DFT results

Q: What does HSE06@PBE give for the (100) surface plane of rutile germania (P42/mnm) (8.9 Å thick)?
A: The theoretical band gap Eg is 4.04 eV.
Experimentally, bulk GeO2 (rutile, P42/mnm) has an optical gap of 5.35 eV (direct-allowed transition).

Q: What does HSEsol give for magnesium iodide (MgI2) (P3m1)?
A: The theoretical band gap Eg is 4.42 eV.

Task: estimate the DFT (PBEsol) result for a neutral vanadium vacancy (Vac_V) in MgVGe (P4/nmm) (supercell of 24 atoms).
Answer: D(E) averaged from about 0.4 eV below to about 0.4 eV above EF 0.640 states/eV per atom

Q: What does PBEsol+DMFT give for Cs2NbI6 (Fm-3m)?
A: The theoretical band gap Eg is 0.00 eV.

Task: estimate the DFT (PBEsol) result for yttrium at the strontium position (Y_Sr) in SrPdAg4 (F-43m) (1 of 4 replaced).
Answer: energy of substitution -0.81 eV

Task: estimate the r²SCAN+D4 result for sulfur at the oxygen position (S_O) in a sheet of Sr2ZnO2I2 (1 of 8 replaced).
Answer: electron affinity (EA) 3.41 eV

Task: estimate the vdW-DF3-opt1 result for a (110)-cut slab of gallium(III) nitride (GaN) (approx. thickness 8 Å, Sc instead of the outermost Ga).
Answer: electron affinity (EA) 2.74 eV

Q: What does DFT (PBEsol) give for the (001) surface of Fe2Ni5 (C2/c) (12.7 Å film)?
A: The D(E) averaged from about 0.2 eV below to about 0.2 eV above EF is 1.106 states/eV per atom, the spin polarisation in the vicinity of the Fermi level is -69.88 % and the largest local spin magnetic moment μ_spin is 3.009 Bohr magnetons.

Task: estimate the DFT (PBEsol) result for the (100) surface plane of Mg4Ag3 (I4/mmm) (5.0 Å thick).
Answer: surface energy γ 1.12 J m-2

Task: estimate the DFT (PBEsol) result for Mn2Bi3 (R-3c).
Answer: theoretical band gap Eg 0.00 eV

Q: What does DFT (r2SCAN) give for the (11-20) surface plane of TaTi2O6 (P-31m) (7.4 Å thick)?
A: The surface energy γ is 1.19 J m-2.

Task: estimate the hybrid DFT (HSE06) result for Sc substituting for Ru in B2 TiRu (Pm-3m) (25% Sc).
Answer: D(E) averaged from about 0.4 eV below to about 0.4 eV above EF 0.725 states/eV per atom

Task: estimate the PET-OMat-S (machine-learned potential) result for Co2NiAu6Ga6 (R3).
Answer: transverse wave speed cT in a polycrystalline solid 1.236 km/s and Debye temperature ΘD from the average sound velocity 161.8 K

Task: estimate the DFT (r2SCAN) result for the (11-20) surface plane of LaFe2Si (R-3m) (4.0 Å thick).
Answer: surface energy γ 1.49 J m-2

Task: estimate the MACE-MPA-0 (machine-learned potential) result for a neutral nickel-on-arsenic antisite (Ni_As) in nickel sulfarsenide (NiAsS) (P213) (24 atoms per supercell, pure elements as reference).
Answer: ΔEf 1.65 eV

Task: estimate the rev-vdW-DF2 result for ZnCdHgS3 (Cc).
Answer: hole eff. mass (directional harmonic avg.) 0.241 m_e

Task: estimate the PET-OMat-S (machine-learned potential) result for Fe5CoPt4 (Pmmm).
Answer: minimum optical phonon frequency ω_min at the Γ point (imaginary modes negative) 42.88 cm^-1

Q: What does r²SCAN+D3(BJ) give for Bi substituting for Y (8-fold site) in Y5Ge3 (P63/mcm) (1 in 20)?
A: The D(E) averaged from about 0.4 eV below to about 0.4 eV above EF is 0.548 states/eV per atom.

Task: estimate the DFT (r2SCAN) result for the (110) surface plane of PdCuZnAl (P4mm) (6.4 Å thick).
Answer: surface energy γ 1.29 J m-2

Task: estimate the hybrid DFT (HSE06) result for the (100) surface plane of BaRhIrSn2 (P4/nmm) (9.2 Å thick).
Answer: theoretical band gap Eg 0.00 eV

Q: What does hybrid DFT (HSE06) give for the (001) surface plane of Na2AgCl3 (Immm) (11.7 Å thick)?
A: The theoretical minimum direct band gap is 4.118 eV.

Q: What does HSEsol give for a neutral germanium vacancy (V_Ge) in SrRhIrGe2 (I-4m2) (supercell of 25 atoms)?
A: The D(E) averaged from about 0.4 eV below to about 0.4 eV above EF is 0.308 states/eV per atom.

Task: estimate the DFT (r2SCAN) result for the (11-20) surface plane of K2Hg2AsSb (P3m1) (7.0 Å thick).
Answer: VBM depth below vacuum 4.03 eV

Q: What does DFT (r2SCAN) give for the (110) surface plane of MgNbCo2 (P4/mmm) (8.6 Å thick) (remark: doubtful)?
A: The E_vac − EF is 4.25 eV.